Calculated properties

We ran HSE06 on TaAu (space group P4/mmm) and found that its calculated bandgap is 0.0 eV.
When Ni2NpGe2 (space group I4/mmm, #139) is calculated with PBEsol (remark: not the ground state), the mean atomic volume is 16 Å^3/atom.